zincblende Ge0.5Si0.5 was studied in a calculation of effective masses (r2SCAN on HSE06's structure, without spin-orbit coupling), where its density-of-states mass of the electrons equals 1.20 mₑ, its density-of-states mass of the holes equals 0.95 mₑ, its mean hole mass equals 0.26 mₑ, its electrons' least distance to the next band, among the states near their edge equals 0.30 eV, its electron mass in the lightest direction equals 0.29 mₑ and its electron mass in the heaviest direction equals 0.29 mₑ.
Within r2SCAN+U, CdMn2O4 (space group Fddd) is found to have a density of 5.66 g/cm³. Experiment gives CdMn2O4 (I41/amd) a density of 5520 kg/m³.
Within Boltzmann equation in r2SCAN, triclinic Sm4PdO7 (space group P-1) is found to have a share of the lattice thermal conductivity that is tunnelling between modes at 300 K by the Boltzmann equation in r2SCAN of 12.31 %, a ratio of the best direction's lattice thermal conductivity to the worst's at 300 K by the Boltzmann equation in r2SCAN of 1.30, a lattice thermal conductivity in its worst direction at 300 K by the Boltzmann equation in r2SCAN of 3.43 W/(m K), a mean width of the phonons, as a share of their frequency, at 300 K by the Boltzmann equation in r2SCAN of 2.44 % and a mean lattice thermal conductivity in r2SCAN at 300 K of 3.96 W/(m K).
Within r²SCAN, monoclinic CaMg3GeN4 (space group Cm) is found to have a bulk modulus of 120 GPa.
Within r2SCAN+U, monoclinic KVO2(SO4) (space group P21/c) is found to have a volume of 16.0 Å³/atom.
Within r²SCAN, monoclinic TiVC2 (space group C2/m) is found to have a phonon-limited resistivity at 300 K of 34.8 μΩ cm.
Within PBEsol, cubic PdIn (space group Pm-3m) is found to have a phonon-limited resistivity at 300 K along the best direction of 11.84 μΩ cm, a ratio of the highest to the lowest resistivity by direction of 1.00, a phonon-limited resistivity at 77 K by Ziman's formula of 2.63 μΩ cm, a rise of the phonon-limited resistivity with temperature at 300 K of 0.341 % per K, a Drude lifetime of the electrons at 300 K of 6.8 fs and a plasma energy in PBEsol of 7.80 eV.
tetragonal Ba2HfO4 (space group I4/mmm) was studied in PBE0, where its net magnetic moment equals 0.00 μB/atom.
Within HSE06, orthorhombic Cu2CdSiTe2S2 (space group Fmm2) is found to have a calculated band gap of 1.17 eV.
The (11-20) facet of rhombohedral Fe2Co2Al (space group R-3m) was studied in r²SCAN, where its surface energy equals 2.44 J/m2.
Within r2SCAN, intrinsic part, bands filled at 300 K, tetragonal ScTa4C5 (space group I4/m) is found to have a spin Hall conductivity in r2SCAN with the spin along its own flow of 44 ħ/e S/cm and a spin Hall conductivity in r2SCAN of -155 ħ/e S/cm.
Within r2SCANh, trigonal ErCuSe2 (space group P3m1) (remark: 4f moments left out) is found to have a net magnetic moment of 0.00 μB/atom.